formula	symmetry	system	functional	result	experimental value
Co3C	Pnma, orthorhombic	-1.2% [100] uniaxial strain	MACE-MPA-0 (machine-learned potential)	energy difference ΔE with respect to the unstrained lattice 1.090 meV per atom; uniaxial stress (tension positive) -3.305 GPa	-
Hf4WC5	R-3m, rhombohedral	-	DFT (PBE)	density of states within about 0.2 eV of the Fermi energy 0.200 states/eV per atom	-
La2GeBr2	-	sheet, +1.6% biaxial strain in its plane	r2SCAN meta-GGA	energy difference ΔE with respect to the unstrained lattice 3.982 meV per atom; mean in-plane 2D stress (positive = tensile) 1.208 N/m	-
Y3GeN3O2	Fmm2	-0.75% biaxial strain in the (001) plane	DFT (PBEsol)	electron effective mass 0.68 m0	-
SnPbSe2	P4/mmm, tetragonal	-	r2SCAN meta-GGA	computed band gap 0.00 eV	-
ordered Cd0.5Zn0.5Te	P-4m2, tetragonal	-	r2SCAN0	computed band gap 2.80 eV	-
Y3ScO6	R3, rhombohedral	in the Y3AlO6 lattice	DFT (PBEsol)	computed Eg (direct) 4.767 eV	-
Co2NiSi6	P-3m1, trigonal	-	r2SCAN meta-GGA	density of states within about 0.2 eV of the Fermi energy 0.207 states/eV per atom	-
Mo2Co2NiSi4	P3m1	+1.5% biaxial strain in the (0001) plane	DFT (PBEsol)	computed band gap 0.00 eV	-
GaInAsSb	C2/m, monoclinic	-	DFT-LDA	density of states within about 0.2 eV of the Fermi energy 0.371 states/eV per atom; mean magnitude of the group velocity on the Fermi surface 10.52 10⁵ m/s	-
t-HfO2	-	-1.2% isotropic strain within the (001) plane	DFT (PBEsol)	out-of-plane strain normal to (001) 0.566 %	-
Mg3V9FeSi5	P-62m, hexagonal	-	DFT (PBE)	ΔHf -0.14 eV per atom	-
cubic LaAlO3	Pm-3m, cubic	[111] axis strained by +1.6%, remaining dimensions unchanged	GW (G₀W₀@PBE)	computed Eg (direct) 4.886 eV	unstrained LaAlO3 (perovskite, R-3c): band gap = 5.6 eV
zinc-blende CuBr	-	+3% isotropic strain within the (001) plane	HSE06 hybrid DFT	computed band gap 1.23 eV	unstrained CuBr (γ, F-43m): band gap = 3.08 eV (0 K, direct)
ordered Hf0.25Zr0.75Si	Pmma, orthorhombic	-	DFT-LDA	density 6.865 g cm⁻³; avg. NN distance rNN 2.712 angstrom; lattice constant a 3.849 angstrom; b-axis lattice constant 7.665 angstrom; length of lattice vector c 9.258 angstrom; ⟨dNN⟩ (Zr site, 12-fold coordination) 2.914 angstrom	-
CdHgTe2	P3m1	at 1 GPa	DFT (PBE)	volume per atom 35.4 A^3/atom	-
RuNi3Ge2Si2	Pm, monoclinic	-	DFT (PBEsol)	density of states within about 0.2 eV of the Fermi energy 0.255 states/eV per atom	-
Ti2Se	P-3m1, trigonal	-	DFT (PBEsol)	density 5.631 g cm⁻³; avg. NN distance rNN 2.570 angstrom; lattice constant a 3.278 angstrom; length of lattice vector c 5.536 angstrom; ⟨dNN⟩ (Se site, 6-fold coordination) 2.570 angstrom	-
LiNbS3	R3c, rhombohedral	-	r2SCAN meta-GGA	volume per atom 19.5 A^3/atom	-
CuZn2GaS4	I-42m, tetragonal	-1% [001] uniaxial strain	DFT (PBEsol)	electron effective mass 0.15 m0	-
Fe2IrNi5	I4/mmm	at 16 GPa	DFT (PBE)	net magnetic moment μ 1.17 μB per atom	-
TiVCo2Si2	Pmc2_1, orthorhombic	-	DFT (PBE)	lattice constant a 3.630 angstrom; b-axis lattice constant 6.871 angstrom; length of lattice vector c 6.023 angstrom; density 6.032 g cm⁻³; avg. NN distance rNN 2.359 angstrom; shortest Co–neighbor distance in the first coordination shell 2.241 angstrom	-
Ga3PAs2	Imm2, orthorhombic	-	DFT-LDA	directional harmonic mean hole mass ⟨1/mh*⟩⁻¹ 0.114 m0; Hill shear modulus 49.31 GPa; VRH Young's modulus 122.4 GPa; Poisson's ratio (Voigt–Reuss–Hill average) 0.241; empirically estimated Vickers hardness 7.447 GPa	-
w-BN	P63mc	-3% biaxial strain in the (0001) plane	non-SCC DFTB (tight binding)	energy difference ΔE with respect to the unstrained lattice 30.12 meV per atom; mean in-plane normal stress in the tension-positive convention -27.56 GPa	-
ZrTiSiGe	Pm	at 6 GPa	DFT-LDA	volume per atom 15.5 A^3/atom	-
BiSbTe3	C2/m	-	PBE+D3(BJ)	ΔHf -0.13 eV per atom	-
Zr5C2N3	R-3m, rhombohedral	-	PET-OMAD-S (machine-learned potential)	volume per atom 12.2 A^3/atom	-
TiSi3C3Sn	P3m1, trigonal	-	r2SCAN+rVV10	volume per atom 13.9 A^3/atom	-
NaAgTe	P4/nmm, tetragonal	-	PET-OMAD-S (machine-learned potential)	K0 30 GPa	-
ZrNBr	-	atomically thin sheet, -1% equibiaxial in-plane strain	HSE06@PBE	conduction band minimum below the vacuum level 3.66 eV	-
ordered Hf0.4Ti0.6C	R-3m, rhombohedral	-1% isotropic strain within the (0001) plane	PET-MAD-S 1.6 (machine-learned potential)	energy difference ΔE with respect to the unstrained lattice 3.706 meV per atom; mean in-plane normal stress in the tension-positive convention -5.382 GPa	-
PbSi2	P3m1, trigonal	-	DFT-LDA	computed band gap 0.00 eV	-